Q: What does rev-vdW-DF2 give for the band of the antisymmetric deformation of CH3 bonded to Si (6 modes per cell) at the reacting site after the step O-H* + SiMe3(NMe2) → O-SiMe3* + HNMe2 on α-quartz SiO2(0001) (9.7 geminal silanols nm⁻²) (in-plane cell area of 1.4 nm²) (remark: such values missed their lab check in r2SCAN+rVV10; the product may have lower forms)?
A: The mean harmonic wavenumber weighted by IR intensity is 1415 cm-1.